## monoclinic HfO2 (space group P21/c), Al on Hf's site next to W on Hf's site, charge 0, spin 1/2, about C1 symmetry, nucleus: O with 1 W at 1.93 Å and 2 Hf at 2.16 Å, 1.93 Å from the atom with the most spin
HSE06 results
¹⁷O HFC principal value A_ii (lowest in magnitude): 7.02 MHz
oxygen-17 hyperfine interaction tensor eigenvalue with the middle absolute value: -8.34 MHz
largest-magnitude principal value of the ¹⁷O hyperfine tensor: 11.0 MHz
core contribution to the ¹⁷O Fermi contact term: 1.29 MHz

## HCHO adsorbed on Ru(0001) with a precoverage of 5.9 CH3 nm⁻², 1.02 nm² of surface per periodic cell
rev-vdW-DF2 results
q_ads (Bader): -0.66 e
work-function difference between the surface with and without the adsorbate: 0.38 eV
highest-frequency harmonic mode of the adsorbate: 2960 cm-1

## monoclinic ZrO2 (space group P21/c, #14), tantalum-for-zirconium substitution (Ta_Zr), total magnetization (μB): 0 for q = +1, 1 for q = 0
HSE06 results
remark: such energies were too low in their lab check
vertical photoionization energy for electron emission from charge state 0: 1.52 eV

## Pd2 Si1 (space group P-62m, #189), Fe2P-type phase, under pure shear stress on (01-10) along [0001]
r2SCAN results
remark: past the first instability in r2SCAN
E_strain at shear strain γ = 10.5%: 48.3 meV per atom
E_strain at shear strain γ = 14%: 82.8 meV per atom
E_strain at shear strain γ = 15.8%: 103.1 meV per atom
E_strain at shear strain γ = 16.7%: 114.3 meV per atom
E_strain at shear strain γ = 17.5%: 125.8 meV per atom
E_strain at shear strain γ = 17.9%: 127.4 meV per atom

## a-SiO2 with 4.1 surface OH sites per nm², band of the Hf-O stretch of OH bonded to Hf (mixed with the motion of the slab's own bonds; the lower in wavenumber of 2 such; one mode per cell) at the reacting site after the step O-H* + O-Hf(OH)3* → (O)2Hf(OH)2* + H2O (earlier: HfCl4 binds at O-H and loses Cl as HCl, then H2O replaces the grafted group's Cl with OH, releasing HCl (three times)), cell covering 1.5 square nanometres
PBEsol results
remark: such values missed their lab check in r2SCAN+rVV10; one small patch, and a learned potential made the glass; the product may have lower forms; less sure, as it couples to atoms that were held
ν̃_harm: 602 cm-1

## bare β-Ga2O3(010), etch step *Ga + *OH + HCl(g) → *Ga-Cl + H2O(g) (HCl turning OH into H2O; once the site has reacted with 1 HCl), 1.37 nm² cell
HSE06-D3(BJ)//r2SCAN+rVV10 results
remark: the surface is metastable, as it has a lower form
calculated initial thin-slab band gap including surface states: 3.04 eV
HOMO level of the slab before the etch step (E_vac = 0): -7.39 eV
position of the slab's lowest empty level prior to reaction, with the vacuum level set to zero: -4.35 eV
calculated transition-state bandgap of the thin slab with surface states: 3.06 eV
calculated electronic gap of the thin product slab (surface states included, no gas-phase products present): 3.02 eV
highest occupied energy level of the slab relative to vacuum after the reaction step and removal of any gaseous product: -7.54 eV

## Al-vacancy defect near the interface between Al2O3 and Al0.25Ga0.75N(0001), d = 6.0 Å from interface 1 into Al0.25Ga0.75N, (0001) Ga-face of Al0.25Ga0.75N abutting Al2O3, NN: 4 N
r2SCAN results
remark: one site in one model; the defect moves or rebonds away from this site; a broken-symmetry spin state; the same calculation in HSE06 missed its lab check
disproportionation energy U_eff for 2 D^q → D^(q+1) + D^(q−1), q = +2: -0.25 eV
disproportionation energy U_eff for 2 D^q → D^(q+1) + D^(q−1), q = +1: -0.05 eV

## nitrogen substituting for oxygen in amorphous gallium zinc oxide with Ga:Zn = 1:2, oxygen site, original nearest neighbors: Ga 1.85 Å, Zn 2.01 Å, Zn 2.01 Å, Zn 2.10 Å
HSE06 (relaxed in HSE06) results
remark: a learned potential made the glass; not checked against measurements, and a related check on crystals missed; one site in one model; may include the glass's own relaxation
charge-state transition level (0/1+) under the CBM: 1.45 eV
charge-state transition level (1-/0) under the CBM: 1.73 eV
charge-state transition level (1-/1+) referenced to the VBM: 1.22 eV
charge-state transition level (0/1+) referenced to the VBM: 1.36 eV
charge-state transition level (1-/0) referenced to the VBM: 1.08 eV

## Au monomer on Mo(211)
transition-state theory on r2SCAN+rVV10 results
remark: this method missed its lab check on barriers; the slab's magnetism may be an artefact
hopping rate per path in the easiest direction at 25 °C: 3.5e+07 s⁻¹
hopping rate per path in the easiest direction at 100 °C: 2.7e+08 s⁻¹
hopping rate per path in the easiest direction at 250 °C: 2.7e+09 s⁻¹
hopping rate per path in the easiest direction at 400 °C: 9.8e+09 s⁻¹

## A-type La2O3, nickel-for-lanthanum substitution (Ni_La), charge +1, spin 2, about Cs symmetry, nucleus: Ni with 4 O at 1.86 to 1.93 Å, part of the defect and with the most spin
HSE06 results
remark: transition-metal guests' couplings missed their lab check; a lower, rearranged state exists; the orbital term is left out, and may be large
b(⁶¹Ni) (A∥ = a_iso + 2b): 14.8 MHz

## the intermediate in the aqueous oxidation of the Ge-Si bond of GeH(SiH3)2-SiH3 (a cluster model of SiGe) by H2O2 with F⁻, 3 further explicit waters, etchant at 1 mol/L, its parts already together, multistep oxidation; at this point: with the bond whole
ωB97M-V/SMD//B3LYP-D4 results
Ge–Si(leaving group) Wiberg bond index: 0.67
intrinsic atomic orbital (IAO) charge on the Ge center: -0.27 e
IAO atomic charge on the departing Si atom: 0.78 e

## wurtzite AlN (space group P63mc), B on Al's site next to Y on Al's site, charge 0, atom: N with 1 B at 1.47 Å, 2 Al at 1.89 Å and 1 Y at 2.21 Å, 1.5 Å from the defect
r2SCAN ΔSCF results
remark: such values missed their lab check
N 1s core-level shift (CLS) referenced to the ideal bulk crystal: 0.07 eV
N 1s initial-state CLS vs. defect-free bulk: 0.07 eV
core-hole screening component of the nitrogen 1s XPS chemical shift vs. the defect-free crystal: 0.00 eV